Relaxed structures from a DFT study of Te on O's site in Al2O3 (R-3c)

They can include metastable forms and reference structures, such as a clean host or a free molecule. Learned potentials proposed many of the starting structures, and made any amorphous part.

A periodic cell (Al76O113Te), relaxed in HSE06:
190
Lattice="4.7529 10.9763 -4.3267 7.1293 -9.6043 -4.3267 -11.8822 -1.372 -4.3267" pbc="T T T"
O -0.726 -1.487 -11.889
O 1.647 0.108 -11.898
O -0.928 1.38 -11.876
Al -0.003 0 -11.053
Al 0.001 -2.757 -10.587
Al -2.367 1.374 -10.562
Al 2.384 1.36 -10.577
O 0.918 -4.15 -9.778
O 3.133 -2.869 -9.798
O 0.728 -1.263 -9.758
O 5.52 -1.256 -9.77
O 3.331 -0.022 -9.772
O -1.659 -5.389 -9.749
O -3.835 -4.119 -9.738
O -1.652 -2.872 -9.748
O -4.012 -1.255 -9.728
O -1.448 0.006 -9.734
O -4.005 1.27 -9.719
O 0.729 1.261 -9.746
O 5.485 1.267 -9.744
O 3.103 2.844 -9.734
O -1.646 2.857 -9.725
O -3.83 4.114 -9.737
O 0.913 4.111 -9.745
O -1.656 5.374 -9.745
Al 2.382 -1.405 -8.959
Al -4.745 -5.495 -8.887
Al -0.008 -5.51 -8.92
Al -2.369 -1.374 -8.9
Al 7.146 -1.371 -8.897
Al -4.745 2.745 -8.892
Al 0.007 2.737 -8.91
Al 4.751 2.742 -8.888
Al -2.382 6.858 -8.91
Al 2.404 -4.167 -8.467
Al 4.808 0.02 -8.471
Al -4.761 -8.235 -8.384
Al -2.413 -4.125 -8.438
Al -4.72 0.016 -8.401
Al 0.035 -0.012 -8.413
Al 9.51 0.014 -8.385
Al -2.374 4.114 -8.424
Al 2.382 4.119 -8.425
Al -4.751 8.228 -8.417
O 1.701 -2.696 -7.74
O -0.959 -1.419 -7.655
O 4 -1.43 -7.669
O 1.784 -0.045 -7.693
O -0.926 -9.609 -7.577
O -3.108 -8.349 -7.565
O -0.741 -6.773 -7.571
O -5.485 -6.748 -7.563
O -3.309 -5.494 -7.574
O 1.444 -5.513 -7.608
O -0.77 -4.303 -7.627
O -5.488 -4.228 -7.58
O 4.052 -4.249 -7.597
O -3.119 -2.646 -7.576
O 6.456 -2.642 -7.583
O -5.661 -1.365 -7.567
O 8.592 -1.364 -7.562
O -3.095 -0.11 -7.551
O 6.422 -0.105 -7.575
O -5.471 1.488 -7.567
O 4.061 1.491 -7.592
O -3.288 2.744 -7.568
O 6.221 2.748 -7.565
O 1.459 2.769 -7.588
O -5.47 4 -7.579
O -0.726 4.014 -7.579
O 4.028 3.998 -7.574
O 8.773 4.009 -7.562
O -7.855 5.594 -7.571
O -3.095 5.592 -7.594
O 1.631 5.591 -7.582
O -5.674 6.856 -7.58
O -0.924 6.86 -7.586
O -3.097 8.116 -7.591
O -0.702 1.471 -7.548
O 8.776 1.492 -7.549
Al 0.031 -2.896 -6.952
Al 4.873 -2.846 -6.753
Al 2.408 1.432 -6.758
Al -4.741 5.492 -6.759
Al -2.379 9.596 -6.758
Al -7.14 -6.854 -6.736
Al -2.391 -6.872 -6.733
Al 2.347 -6.853 -6.719
Al -4.754 -2.749 -6.729
Al 9.511 -2.747 -6.738
Al -7.118 1.379 -6.72
Al -2.379 1.379 -6.723
Al 7.141 1.381 -6.72
Al -0.002 5.511 -6.74
Al 4.76 5.454 -6.703
Al -4.768 -5.497 -6.254
Al 7.153 -1.356 -6.251
Al 2.895 -1.28 -6.343
Al -9.498 2.742 -6.25
Al -4.763 2.754 -6.258
Al 0.001 2.821 -6.286
Al -2.359 6.865 -6.276
Al 2.363 -9.587 -6.247
Al -0.018 -5.545 -6.25
Al 4.735 -5.505 -6.239
Al -7.142 -1.372 -6.239
Al -2.362 -1.4 -6.225
Al 4.781 2.741 -6.246
Al 2.367 6.851 -6.227
Al 7.128 6.857 -6.242
O 0.721 -4.11 -5.457
O 3.417 -2.797 -5.457
O 3.272 0.239 -5.452
O 3.099 -8.112 -5.401
O 0.916 -6.887 -5.411
O 5.66 -6.832 -5.371
O -1.668 -5.62 -5.411
O 3.091 -5.598 -5.407
O 7.867 -5.595 -5.394
O -8.776 -4.001 -5.409
O -4.063 -4.018 -5.408
O 5.526 -4.034 -5.425
O -1.553 -2.796 -5.358
O -6.218 -2.743 -5.422
O -8.778 -1.485 -5.398
O -4.036 -1.486 -5.404
O 5.503 -1.476 -5.417
Te 0.828 -1.308 -5.409
O -6.412 0.108 -5.405
O -1.756 0.188 -5.355
O -8.591 1.366 -5.406
O -3.886 1.398 -5.389
O 5.722 1.393 -5.399
O 0.957 1.577 -5.364
O -6.411 2.623 -5.418
O -1.644 2.647 -5.404
O 3.138 2.674 -5.408
O -4.007 4.221 -5.424
O 5.49 4.223 -5.402
O 0.736 4.268 -5.419
O -1.445 5.497 -5.42
O 3.298 5.481 -5.393
O 5.474 6.735 -5.391
O 0.729 6.755 -5.41
O 3.081 8.328 -5.367
O 0.908 9.62 -5.394
Al -2.435 -4.147 -4.571
Al 2.335 -4.11 -4.586
Al -9.519 -0.001 -4.566
Al -4.782 -0.013 -4.567
Al -2.353 4.131 -4.572
Al 2.382 4.129 -4.564
Al 4.745 8.223 -4.557
Al 4.739 -8.216 -4.541
Al 4.832 0.034 -4.535
Al -0.177 0.496 -4.473
Al 2.374 -6.855 -4.08
Al -4.759 -2.74 -4.088
Al 4.756 -2.75 -4.091
Al -7.142 1.362 -4.084
Al -2.529 1.412 -4.061
Al 2.42 1.422 -4.058
Al 0.026 5.483 -4.103
Al 4.756 5.486 -4.078
Al -0.151 -2.793 -3.869
O 3.829 -4.117 -3.259
O -5.493 -1.259 -3.257
O 4.004 -1.247 -3.27
O 1.657 5.383 -3.25
O 1.64 -5.393 -3.237
O -0.969 -4.185 -3.189
O -3.133 -2.866 -3.213
O 1.628 -2.914 -3.163
O -3.343 0.007 -3.22
O -5.499 1.262 -3.239
O 4.052 1.275 -3.231
O -3.142 2.884 -3.232
O 1.65 2.886 -3.222
O -0.912 4.125 -3.247
O 3.841 4.115 -3.238
O -0.81 -1.245 -3.078
O 1.449 0.147 -3.124
O -0.86 1.375 -3.146
Al -2.436 -1.369 -2.351
Al 2.35 -1.352 -2.404
Al 0.001 2.798 -2.344
Al -0.03 -0.014 -1.858
O 0.92 -1.375 -1.059
O -1.674 -0.092 -1.018
O 0.694 1.5 -1.044

A periodic cell (Al76O113Te), relaxed in DD-r2SCAN (32.2% exact exchange):
190
Lattice="4.7188 10.8976 -4.2966 7.0782 -9.5354 -4.2966 -11.797 -1.3622 -4.2966" pbc="T T T"
O -0.723 -1.477 -11.806
O 1.633 0.105 -11.815
O -0.922 1.369 -11.793
Al -0.005 -0.002 -10.975
Al -0.001 -2.739 -10.513
Al 2.365 1.349 -10.504
Al -2.353 1.363 -10.489
O -1.649 -5.352 -9.681
O -3.81 -4.091 -9.67
O 0.909 -4.121 -9.709
O -1.642 -2.852 -9.68
O 3.109 -2.85 -9.73
O 0.722 -1.256 -9.69
O -3.984 -1.248 -9.66
O 5.479 -1.249 -9.703
O -1.441 0.004 -9.665
O 3.306 -0.024 -9.706
O -3.978 1.259 -9.651
O 0.722 1.251 -9.677
O 5.444 1.258 -9.676
O -1.635 2.834 -9.657
O 3.079 2.821 -9.665
O -3.805 4.083 -9.669
O 0.903 4.08 -9.676
O -1.646 5.334 -9.677
Al -0.01 -5.472 -8.856
Al 2.364 -1.396 -8.898
Al -4.713 -5.457 -8.823
Al -2.354 -1.367 -8.836
Al 7.092 -1.363 -8.833
Al -4.713 2.724 -8.829
Al 0.005 2.715 -8.846
Al 4.716 2.721 -8.826
Al -2.367 6.807 -8.847
Al -2.397 -4.098 -8.379
Al 2.385 -4.138 -8.408
Al 0.033 -0.014 -8.355
Al 4.772 0.019 -8.413
Al -2.359 4.083 -8.365
Al 2.363 4.088 -8.367
Al -4.719 8.167 -8.358
Al -4.729 -8.177 -8.325
Al -4.689 0.014 -8.343
Al 9.439 0.012 -8.327
O 1.686 -2.678 -7.687
O 1.432 -5.475 -7.554
O -0.766 -4.274 -7.573
O -0.954 -1.412 -7.602
O 3.971 -1.421 -7.618
O 1.773 -0.045 -7.642
O -0.921 -9.542 -7.524
O -3.088 -8.29 -7.512
O -5.448 -6.701 -7.509
O -0.738 -6.727 -7.518
O -3.287 -5.456 -7.52
O -5.451 -4.199 -7.526
O 4.021 -4.22 -7.545
O -3.1 -2.63 -7.523
O 6.408 -2.625 -7.53
O -5.623 -1.357 -7.514
O 8.529 -1.355 -7.509
O -3.075 -0.11 -7.498
O 6.374 -0.105 -7.522
O -5.434 1.474 -7.514
O -0.698 1.457 -7.494
O 4.031 1.478 -7.539
O 8.711 1.479 -7.495
O -3.266 2.723 -7.515
O 1.447 2.747 -7.534
O 6.175 2.727 -7.512
O -5.433 3.97 -7.526
O -0.723 3.983 -7.525
O 3.997 3.968 -7.521
O 8.707 3.979 -7.508
O -3.075 5.55 -7.541
O 1.616 5.548 -7.528
O -7.801 5.552 -7.518
O -5.635 6.805 -7.527
O -0.919 6.809 -7.533
O -3.077 8.056 -7.538
Al 0.027 -2.877 -6.9
Al -7.091 -6.806 -6.688
Al -2.376 -6.824 -6.685
Al 2.328 -6.805 -6.671
Al 4.835 -2.826 -6.706
Al -4.723 -2.731 -6.681
Al 9.441 -2.729 -6.689
Al -7.069 1.368 -6.673
Al -2.363 1.367 -6.674
Al 2.39 1.421 -6.71
Al 7.088 1.369 -6.672
Al 4.723 5.414 -6.656
Al -4.709 5.451 -6.711
Al -0.004 5.469 -6.692
Al -2.363 9.526 -6.711
Al 2.87 -1.272 -6.305
Al 2.344 -9.521 -6.203
Al -4.735 -5.459 -6.211
Al -0.021 -5.508 -6.207
Al 4.699 -5.467 -6.196
Al -7.093 -1.364 -6.197
Al -2.349 -1.39 -6.183
Al 7.1 -1.348 -6.208
Al -9.433 2.721 -6.207
Al -4.731 2.732 -6.215
Al 4.745 2.721 -6.204
Al -0.001 2.798 -6.242
Al -2.344 6.814 -6.233
Al 2.348 6.8 -6.184
Al 7.074 6.806 -6.199
O 3.076 -8.056 -5.363
O 0.907 -6.839 -5.374
O -1.659 -5.581 -5.373
O 3.068 -5.559 -5.368
O 7.808 -5.555 -5.356
O 0.713 -4.085 -5.417
O -8.715 -3.974 -5.371
O -4.036 -3.991 -5.37
O 5.484 -4.006 -5.387
O 3.39 -2.778 -5.422
O -6.177 -2.725 -5.384
O -8.717 -1.475 -5.36
O -4.009 -1.476 -5.367
O 5.462 -1.466 -5.379
Te 0.822 -1.297 -5.371
O -6.368 0.105 -5.367
O 3.248 0.236 -5.417
O -8.532 1.355 -5.368
O -3.86 1.387 -5.351
O 5.678 1.382 -5.36
O -6.367 2.603 -5.38
O -1.634 2.627 -5.365
O 3.114 2.655 -5.37
O -3.98 4.188 -5.386
O 0.729 4.235 -5.38
O 5.449 4.191 -5.364
O 3.272 5.441 -5.355
O -1.437 5.456 -5.382
O 0.722 6.705 -5.372
O 5.433 6.686 -5.354
O 0.899 9.549 -5.356
O 5.616 -6.784 -5.333
O -1.545 -2.779 -5.323
O -1.745 0.185 -5.314
O 0.947 1.566 -5.322
O 3.057 8.267 -5.33
Al 2.318 -4.082 -4.553
Al 4.703 -8.158 -4.508
Al -2.419 -4.12 -4.538
Al -9.453 -0.002 -4.533
Al -4.75 -0.014 -4.534
Al 4.794 0.032 -4.503
Al -2.339 4.1 -4.539
Al 2.362 4.098 -4.53
Al 4.708 8.163 -4.524
Al -0.176 0.49 -4.434
Al 2.355 -6.807 -4.052
Al -4.727 -2.722 -4.06
Al 4.72 -2.731 -4.064
Al -7.092 1.351 -4.057
Al 0.023 5.442 -4.075
Al -2.511 1.4 -4.032
Al 2.401 1.412 -4.03
Al 4.72 5.445 -4.05
Al -0.151 -2.775 -3.844
O 1.626 -5.356 -3.214
O -0.964 -4.156 -3.167
O 3.8 -4.088 -3.236
O -3.113 -2.846 -3.191
O -5.455 -1.253 -3.235
O 3.971 -1.24 -3.248
O -3.32 0.006 -3.196
O -5.461 1.252 -3.217
O 4.021 1.265 -3.209
O -3.122 2.861 -3.209
O 1.635 2.865 -3.199
O -0.907 4.094 -3.223
O 3.812 4.085 -3.215
O 1.643 5.344 -3.227
O 1.612 -2.894 -3.139
O -0.806 -1.238 -3.055
O 1.435 0.149 -3.099
O -0.857 1.365 -3.121
Al 2.33 -1.343 -2.385
Al -2.421 -1.361 -2.333
Al -0.002 2.777 -2.325
Al -0.033 -0.014 -1.842
O 0.91 -1.366 -1.05
O -1.664 -0.093 -1.01
O 0.687 1.488 -1.034
